Computed values

r2SCAN predicts that F-43m InP containing 6.1×10²⁰ cm⁻³ of S_P defects (3.12% of P sites) (periodic impurity array (q = 0), undoped r2SCAN+rVV10 latt. params., w/o SOC) (remark: not checked against measurements) has an electron Fermi energy (EF − Ec) from the unperturbed host band structure at the same carrier concentration of 0.920 eV and a N(EF) of the undoped host with rigid bands filled to the same electron concentration of 3.7e+21 per eV per cm³.
optB88-vdW//rev-vdW-DF2 predicts that the conversion of adsorbed MoOCl3 and adsorbed silicon into adsorbed MoOCl2 and adsorbed SiCl on Mo(110) (remark: this method puts whole depositions too far uphill) has a reaction energy at infinite separation of the adsorbed species of 0.45 eV.
ωB97M-V/SMD//B3LYP-D4 predicts that the aqueous cleavage of the Zn-O bond of Zn(OH)(H2O)2-OZn(OH)(H2O)2 (a cluster model of an oxide of In, Ga, Zn or Sn, such as IGZO or ITO) by water (helped by NH3) (3 further explicit waters, etchant at 1 mol/L, hydrolysis) (remark: this method missed its lab check; the metal has fewer neighbors than in many solids, so may react far more easily than its film; the metal may hold too few waters; ωB97M-V's barriers on metals are below measured ones; forms with a further bridge, which can be much lower, were left out) has a ΔE‡_elec(gas) contribution to ΔG‡ (25 °C) of 63.4 kJ mol⁻¹, a solvation part of ΔG_act (continuum model, T = 25 °C) of 4.1 kJ mol⁻¹, a zero-point energy contribution to the Gibbs free energy of activation at 25 °C of -3.7 kJ mol⁻¹, a thermal enthalpy contribution to ΔG‡ at 25 °C of -0.3 kJ mol⁻¹ and an entropy term (-TΔS) of the free energy barrier at 25 °C of 0.4 kJ mol⁻¹.
RPBE//rev-vdW-DF2 predicts that the reaction Ti(CH3CH(CH3)O)* → Ti* + CH3CH(CH3)O* on Si-terminated C54-TiSi2(111) (remark: no saddle was found on the path) has a barrier along the proposed path, relative to the adsorbed reactant of 1.27 eV.
HSE06-D3//r2SCAN+rVV10 predicts that CO adsorbed on Si(100)-(2×1), with one Cl on each dimer atom (coverage 0.85 per nm², intact) (remark: not checked against measurements) has an adsorbate binding energy Eb (more negative = stronger binding) of -0.12 eV.
ωB97X-D3(BJ) predicts that the product complex of the gas-phase silylation Ru(EtCp)2 + SiH4 → Ru(EtCp)(SiH3) + EtCpH (singlet; EtCpH: 1-ethylcyclopentadiene) has a relative entropy at 298 K and 1 bar (vs. separated reactants) of -155.8 J/(mol K), a C–Si distance for the extra bond between the two reactants of 2.96 Å, a C-Si MBO (additional reactant–reactant bond) of 0.12 and a net Hirshfeld charge on the first reactant moiety of 0.16 e.
harmonic transition-state theory on RPBE//rev-vdW-DF2 predicts that the reaction CNH* → CN* + H* on Si-terminated NbSi2(10-12) (remark: the surface itself rearranges) has a lg(k_fwd/s⁻¹) at 200 °C of 0.5, a lg(k_fwd/s⁻¹) at 300 °C of 2.8, a lg(k_fwd/s⁻¹) at 400 °C of 4.5 and a log10 of the backward rate constant in site⁻¹ s⁻¹ at 300 °C and unit coverages of 3.1.
scalar-relativistic r2SCAN predicts that an isolated neutral Li–As atom pair (screened-to-unscreened ratio of the internuclear potential, for the lowest state found) (remark: not checked against measurements) has a screening function of the repulsive pair potential at 0.35 Å of 0.141, a screening function of the repulsive pair potential at 0.4 Å of 0.118, a screening function of the repulsive pair potential at 0.45 Å of 0.0989, a screening function of the repulsive pair potential at 0.5 Å of 0.0830, a screening function of the repulsive pair potential at 0.6 Å of 0.0575 and a screening function of the repulsive pair potential at 0.7 Å of 0.0397.
PBE0-D3(BJ)/SMD//B3LYP-D4 gives the aqueous cleavage of the Ti-N bond of Ti(NH2)3-NHTi(NH2)3 (a cluster model of a nitrogen-rich nitride of Ti) by HCl (microsolvated by 3 additional H2O, c(preassociated etchant) = 1 mol/L, direct path without an adduct) (remark: this method missed its lab check; the change with temperature is unreliable; the metal has fewer neighbors than in many solids, so may react far more easily than its film; the metal may hold too few waters; ωB97M-V's barriers on metals are below measured ones; forms with a further bridge, which can be much lower, were left out) a log10 of the per-bond transition state theory rate in s⁻¹ at 80 °C with 1 M preformed etchant complex of 5.4.
transition-state theory with Eckart tunneling on ωB97M-V//ωB97X-D3(BJ) gives the gas-phase oxidative addition of HI to RhCl(CO)2 to form RhHClI(CO)2 (remark: this method missed its lab check on rates; in ωB97M-V at 300 °C it's limited by collisions, so only an upper bound; overstated, as the saddle lies below the reactants; may be far slower at low pressure) a log10(k∞/k_coll) at 100 °C of 0.0, a log10(k∞/k_coll) at 200 °C of 0.0, a log10(k∞/k_coll) at 300 °C of -0.1 and a log10(k∞/k_coll) at 400 °C of -0.3.
ωB97M-V/C-PCM//B3LYP-D4 predicts that the aqueous cleavage of the Si-H bond of Si(OSiH3)3-H (a cluster model of silicon's native oxide) by water (helped by HF) (associative pathway, 3 additional explicit waters, etchant concentration 1 mol/L) (remark: this method missed its lab check) has a free energy of the pre-reaction complex with respect to the isolated reactants at 25 °C of 44.2 kJ mol⁻¹, a Gibbs free energy of the first transition state (Si-O bond formation and 2 H transfers) relative to the separated reactants at 25 °C of 106.0 kJ mol⁻¹, a Gibbs free energy of the intermediate (adduct) relative to the separated reactants at 25 °C of 104.1 kJ mol⁻¹, a ΔG‡ of TS2 measured from the separated reactants at 25 °C (Si–H scission and 2 H transfers) of 129.9 kJ mol⁻¹ and a G(product complex) − G(separated reactants) at 25 °C of -51.9 kJ mol⁻¹.
HSE06 at r2SCAN's lattice gives a Ti–C defect pair (Ti(Si)–C(i)) in 4H-SiC (space group P63mc) (4H polytype, charge state 0, point group Cs) a C–C bond length at the defect of 1.337 Å.